{"formula": "In₈NiMg₂", "sg": "P4/mmm", "case": "neutral boron interstitial, 33-atom cell, from the pure elements", "xc": "PBEsol", "formation energy [eV]": 1.87}
{"formula": "MnSe(101̄0) surface", "sg": "P6₃mc", "case": "14.3 Å film", "xc": "HSE06", "remark": "not the ground state", "average distance from each atom to its closest neighbor [Å]": 2.531, "vertical distance between the film's topmost and bottommost nuclei [Å]": 12.51, "shortest interatomic distance [Å]": 2.442}
{"formula": "YNi4Zn8", "sg": "C2/m", "case": "neutral C interstitial, 26-atom cell", "xc": "PBEsol", "near-Fermi-level density of states (DOS, window half-width ≈ 0.4 eV) [states/eV per atom]": 0.470}
{"formula": "Ga₃Zn₄Ba₂Ge", "sg": "C222", "case": "mercury at the gallium position (5-fold site), 1 in 9", "xc": "r2SCAN", "near-Fermi-level density of states (DOS, window half-width ≈ 0.4 eV) [states/eV per atom]": 0.421}
{"formula": "NiVSi(100) surface", "sg": "Pnma", "case": "8.9 Å film", "xc": "r2SCAN", "spin polarization around the Fermi energy [%]": 4.94, "largest on-site spin moment [Bohr magnetons]": 1.915}
{"formula": "GaY₂Si₂(100) surface", "sg": "Immm", "case": "6.0 Å film", "xc": "SCAN+rVV10", "remark": "doubtful: it includes the strain energy of another functional's geometry", "specific surface energy [J m⁻²]": 1.54}
{"formula": "V₂Al₂O₇(001) surface", "sg": "C2/c", "case": "4.8 Å film", "xc": "r²SCAN+D3(BJ)-ATM", "ionization energy [eV]": 5.26}
{"formula": "Bi₂Sn₂Au₃", "sg": "C2/m", "xc": "HISS", "near-Fermi-level density of states (DOS, window half-width ≈ 0.2 eV) [states/eV per atom]": 0.321}
{"formula": "NbTe₂", "sg": "P6̄m2", "xc": "LDA", "remark": "doubtful: it includes the strain energy of another functional's geometry", "heat of formation [eV/atom]": -0.46}
{"formula": "NbTaN₂", "sg": "P3̄m1", "xc": "LDA", "near-Fermi-level density of states (DOS, window half-width ≈ 0.4 eV) [states/eV per atom]": 0.295}
{"formula": "Ta₂ZrK₃O₉", "sg": "P3̄m1", "case": "neutral missing tantalum atom, 30-atom cell", "xc": "PBEsol", "near-Fermi-level density of states (DOS, window half-width ≈ 0.4 eV) [states/eV per atom]": 0.380}
{"formula": "AgPt₈Pd₂", "sg": "C2/m", "xc": "r2SCAN", "near-Fermi-level density of states (DOS, window half-width ≈ 0.4 eV) [states/eV per atom]": 1.289}
{"formula": "Au₂RbPSe₄(010) surface", "sg": "I222", "case": "16.0 Å film", "xc": "r2SCAN", "EA [eV]": 3.59}
{"formula": "SnCaF₆", "sg": "Fm3̄m", "case": "indium at the tin position, 1 in 4", "xc": "PBEsol", "substitutional energy [eV]": 3.92}
{"formula": "KNCO", "sg": "R3m", "case": "silicon at the nitrogen position, 1 in 16", "xc": "PBEsol", "unit cell dimension a [Å]": 4.181, "lattice constant c [Å]": 15.90, "mean distance between the dopant and the closest atom [Å]": 1.719, "change in cell volume per atom [%]": 2.561}
{"formula": "InPt₂Mg(100) surface", "sg": "I4/mmm", "case": "10.4 Å film", "xc": "r²SCAN+rVV10", "near-Fermi-level density of states (DOS, window half-width ≈ 0.2 eV) [states/eV per atom]": 0.386}